First-principles data

compound & symmetry & case & expt. & theory & remark & formation energy [eV/atom] \\
\hline
PbGe9 & Cm & - & - & PBEsol & - & 0.08 \\
magnesium iron gallium oxide (MgFeGaO$_{4}$) & Ccc2, orthorhombic & - & - & PBE+U & - & -2.15 \\
spinel MgCo$_{2}$O$_{4}$ & - & - & - & PBE+U & - & -1.87 \\
2H-SiC & - & - & SiC (β, cubic, F-43m): formation enthalpy = -65.3 kJ/mol, or -0.338 eV/atom (298 K) & PBE & - & -0.27 \\
scandium aluminum indium nitride (Sc$_{2}$AlInN$_{4}$) & Pmm2, orthorhombic & - & - & PET-OMat-S+D3(BJ) (machine-learned potential) & - & -1.27 \\
AsPF$_{10}$ & P-1, triclinic & - & - & SevenNet-l3i5 (machine-learned potential) & doubtful: it includes the strain energy of another functional's geometry & -2.27 \\
Pb$_{2}$SSe & P4/mmm, tetragonal & - & - & rev-vdW-DF2 & - & -0.61 \\
In2AlSb3 & P3m1 & - & - & PBEsol & - & -0.08 \\
niobium sulfide (NbS$_{2}$) & - & isolated sheet & - & PBEsol & - & -1.11 \\
BiNbAs₂I₂ & Imm2 & - & - & PBE & doubtful: it includes the strain energy of another functional's geometry & -0.21 \\
palladium iridium germanide (PdIr$_{3}$Ge$_{4}$) & Pm, monoclinic & - & - & LAK & doubtful: it includes the strain energy of another functional's geometry & -0.36 \\
titanium vanadium silicide (Ti$_{3}$VSi$_{4}$) & Pmmm, orthorhombic & - & - & LDA & - & -0.57 \\
Ta$_{7}$WC$_{6}$Si$_{2}$ & Cm, monoclinic & - & - & PBEsol & doubtful: it includes the strain energy of another functional's geometry & -0.35 \\
Fe-Pt-Ni compound Fe$_{2}$PtNi$_{2}$ & Cm, monoclinic & - & - & PBEsol & - & -0.06 \\
Sn$_{3}$C$_{2}$Ge & I-4m2, tetragonal & - & - & PBE & - & 0.71 \\
gallium manganese silicide (Ga$_{2}$MnSi) & Fm-3m, cubic & - & - & PET-OMat-S (machine-learned potential) & not the ground state & 0.32 \\
double perovskite Cs2AgInBr6 & Fm-3m & - & - & SevenNet-0+D3(BJ) (machine-learned potential) & - & -1.40 \\
Mn4Pd7Ge6 & Im-3m & - & - & PBE & - & -0.27 \\
BaPbZr2O6 & Pmm2 & - & - & LDA & - & -3.21 \\
TaSi$_{4}$C$_{3}$Ge$_{2}$ & R3m, rhombohedral & - & - & r2SCAN+rVV10 & doubtful: it includes the strain energy of another functional's geometry & 0.11 \\
SnGeSi$_{14}$ & P-42m, tetragonal & - & - & MACE-MPA-0 (machine-learned potential) & - & 0.04 \\
cobalt ruthenium nickel germanide (CoRuNi$_{2}$Ge$_{4}$) & Pm, monoclinic & - & - & PBEsol & - & -0.34 \\
RbCuNiF6 & C2/c & - & - & PBE+U & - & -2.28 \\
zirconium tantalum carbide (Zr$_{3}$Ta$_{3}$C$_{4}$) & P3m1, trigonal & - & - & optB88-vdW & doubtful: it includes the strain energy of another functional's geometry & -0.60 \\